Calculated properties

Q: What does r²SCAN give for an O atom (bonded to 1 In and 2 Zn at 1.88 to 2.04 Å) in amorphous In-Zn mixed oxide with a molar In-to-Zn ratio of 1:1 (quenched structure 5, no defects) (remark: such values missed their lab check; a learned potential made the glass)?
A: The ¹⁷O quadrupolar coupling constant C_Q is 3.52 MHz and the η_Q is 0.36.

Task: estimate the HSE06 on r²SCAN geometries result for an O atom (bonded to 2 In and 2 Zn; 2.81 Å from the defect) at an O vacancy holding two H (charge 0; as two H on metals; the missing O was bonded to 3 In and 1 Zn; nearest metals In at 1.7 Å, Zn at 2.3 Å, In at 2.4 Å, In at 2.7 Å and In at 3.6 Å) in amorphous In-Zn mixed oxide with a molar In-to-Zn ratio of 1:3 (remark: such values missed their lab check; a learned potential made the glass).
Answer: ¹⁷O quadrupolar coupling constant C_Q -2.40 MHz

Task: estimate the HSE06 on r²SCAN geometries result for an O atom (bonded to 2 In and 1 Zn; 1.93 Å from the defect) at an O vacancy holding two H (charge +2; as one H on metal and a hydroxyl; the missing O was bonded to 2 In and 1 Ga; nearest metals Ga at 1.7 Å, In at 2.3 Å, In at 2.9 Å, In at 3.3 Å and Zn at 3.4 Å) in In-Ga-Zn oxide (amorphous, 3:1:1 metal atomic ratio) (remark: such values missed their lab check; a learned potential made the glass; includes a lasting rearrangement of the glass).
Answer: ¹⁷O quadrupolar coupling constant C_Q -5.08 MHz

Task: estimate the HSE06 on r²SCAN geometries result for an O atom (bonded to 4 In; 3.13 Å from the defect) at interstitial H (charge -1; as a hydroxyl; nearest metals In at 2.3 Å, In at 2.6 Å, In at 2.7 Å, In at 2.9 Å and In at 3.0 Å) in a-In2O3 (remark: such values missed their lab check; a learned potential made the glass; metals trap two of the electrons, and in HSE06 such forms are almost never as stable as charge +1; includes a lasting rearrangement of the glass).
Answer: ¹⁷O quadrupolar coupling constant C_Q 3.32 MHz

Task: estimate the r²SCAN result for an O atom (bonded to 2 Ga and 1 Zn; 3.90 Å from the defect) at an O vacancy holding one H (charge -1; as H on metal; the missing O was bonded to 1 Ga and 2 Zn; nearest metals Zn at 1.3 Å, Zn at 2.0 Å, Ga at 2.7 Å, Ga at 3.2 Å and Ga at 3.4 Å) in amorphous Ga-Zn mixed oxide with a molar Ga-to-Zn ratio of 1:2 (remark: such values missed their lab check; a learned potential made the glass; metals trap two of the electrons, and in HSE06 such forms are almost never as stable as charge +1).
Answer: ¹⁷O quadrupolar coupling constant C_Q 5.11 MHz and η_Q 0.69

Q: What does HSE06 on r²SCAN geometries give for an O atom (bonded to 1 In and 3 Zn; 2.29 Å from the defect) at an O vacancy holding two H (charge +2; as one H on metal and a hydroxyl; the missing O was bonded to 2 Ga and 1 Zn; nearest metals Ga at 1.6 Å, Zn at 2.7 Å, Ga at 2.8 Å, Ga at 2.8 Å and Ga at 3.1 Å) in In-Ga-Zn oxide (amorphous, 1:2:1 metal atomic ratio) (remark: such values missed their lab check; a learned potential made the glass)?
A: The ¹⁷O quadrupolar coupling constant C_Q is -2.77 MHz.

Q: What does HSE06 on r²SCAN geometries give for an O atom (neighbours Ga at 1.94 Å (which has 5 O), In at 2.04 Å (6 O), In at 2.09 Å (5 O); 2.55 Å from the defect) at interstitial H (charge -1; as H on metal; nearest metals In at 1.8 Å, In at 1.9 Å, In at 2.8 Å, Ga at 3.1 Å and In at 3.5 Å) in In-Ga-Zn oxide (amorphous, 5:1:6 metal atomic ratio) (remark: such values missed their lab check; a learned potential made the glass; usually not the lowest form at this charge; includes a lasting rearrangement of the glass)?
A: The ¹⁷O quadrupolar coupling constant C_Q is 5.34 MHz and the η_Q is 0.52.

Q: What does HSE06 on r²SCAN geometries give for an O atom (bonded to 2 In, 1 Ga and 1 Zn at 1.97 to 2.18 Å) in amorphous In-Ga-Zn oxide (In:Ga:Zn = 3:2:1) (defect-free, quenched sample 5) (remark: such values missed their lab check; a learned potential made the glass)?
A: The ¹⁷O quadrupolar coupling constant C_Q is -2.24 MHz.

Q: What does HSE06 on r²SCAN geometries give for an O atom (bonded to 2 In and 1 Zn at 1.96 to 2.14 Å) in amorphous In-Zn oxide (In:Zn = 1:2) (defect-free, quenched sample 4) (remark: such values missed their lab check; a learned potential made the glass)?
A: The ¹⁷O quadrupolar coupling constant C_Q is 5.51 MHz.

Q: What does r²SCAN give for an O atom (bonded to 1 In, 1 Ga and 2 Zn; 3.83 Å from the defect) at an O vacancy (charge 0; the missing O was bonded to 2 Ga and 2 Zn; nearest metals Ga at 1.5 Å, Ga at 1.6 Å, Zn at 2.5 Å, Zn at 2.8 Å and Zn at 3.3 Å) in In-Ga-Zn oxide (amorphous, 1:1:4 metal atomic ratio) (remark: such values missed their lab check; a learned potential made the glass; includes a lasting rearrangement of the glass)?
A: The ¹⁷O quadrupolar coupling constant C_Q is -3.34 MHz and the η_Q is 0.25.

Q: What does HSE06 on r²SCAN geometries give for an O atom (bonded to 1 In, 2 Ga and 1 Zn at 1.91 to 2.15 Å) in In-Ga-Zn oxide (amorphous, 2:3:1 metal atomic ratio) (quenched structure 5, no defects) (remark: such values missed their lab check; a learned potential made the glass)?
A: The ¹⁷O quadrupolar coupling constant C_Q is -2.20 MHz.

Task: estimate the LAK on r²SCAN geometries result for an O atom (bonded to 2 Ga and 1 Zn; 2.72 Å from the defect) at interstitial H (charge -1; as a hydroxyl; nearest metals Ga at 2.4 Å, Zn at 2.5 Å, Zn at 2.6 Å, Zn at 2.6 Å and Ga at 2.7 Å) in amorphous Ga-Zn mixed oxide with a molar Ga-to-Zn ratio of 2:1 (remark: such values missed their lab check; a learned potential made the glass; metals trap two of the electrons; includes a lasting rearrangement of the glass).
Answer: ¹⁷O quadrupolar coupling constant C_Q 3.51 MHz

Q: What does r²SCAN give for an O atom (bonded to 1 In and 3 Zn; 3.53 Å from the defect) at interstitial H (charge +1; as a hydroxyl; nearest metals Zn at 2.2 Å, Zn at 2.4 Å, Zn at 2.4 Å, Zn at 2.5 Å and Zn at 3.2 Å) in In-Ga-Zn oxide (amorphous, 2:1:3 metal atomic ratio) (remark: such values missed their lab check; a learned potential made the glass; includes a lasting rearrangement of the glass)?
A: The ¹⁷O quadrupolar coupling constant C_Q is -1.58 MHz and the η_Q is 0.18.

Q: What does r²SCAN give for an O atom (bonded to 4 Zn; 2.92 Å from the defect) at an O vacancy holding one H (charge -1; as H on metal; the missing O was bonded to 1 In and 3 Zn; nearest metals Zn at 1.8 Å, Zn at 2.0 Å, Zn at 2.2 Å, In at 2.7 Å and Zn at 3.0 Å) in amorphous In-Zn mixed oxide with a molar In-to-Zn ratio of 1:5 (remark: such values missed their lab check; a learned potential made the glass; it may ionize in a larger cell; metals trap two of the electrons, and in HSE06 such forms are almost never as stable as charge +1; includes a lasting rearrangement of the glass)?
A: The ¹⁷O quadrupolar coupling constant C_Q is 2.67 MHz and the η_Q is 0.26.

Task: estimate the LAK on r²SCAN geometries result for an O atom (neighbours In at 2.08 Å (which has 5 O), In at 2.11 Å (5 O), In at 2.18 Å (6 O); 2.24 Å from the defect) at an O vacancy (charge +2; the missing O was bonded to 3 In; nearest metals In at 2.2 Å, In at 2.3 Å, In at 2.5 Å, In at 3.4 Å and In at 3.4 Å) in amorphous In-Ga oxide (In:Ga = 2:1) (remark: such values missed their lab check; a learned potential made the glass).
Answer: ¹⁷O quadrupolar coupling constant C_Q 5.17 MHz and η_Q 0.29

Q: What does r²SCAN give for an O atom (bonded to 3 Ga; 2.73 Å from the defect) at interstitial H (charge -1; as H on metal; nearest metals Ga at 1.6 Å, Zn at 1.7 Å, Zn at 2.7 Å, Ga at 2.7 Å and Ga at 3.2 Å) in amorphous Ga-Zn oxide (Ga:Zn = 1:1) (remark: such values missed their lab check; a learned potential made the glass; usually not the lowest form at this charge; includes a lasting rearrangement of the glass)?
A: The ¹⁷O quadrupolar coupling constant C_Q is 5.28 MHz and the η_Q is 0.18.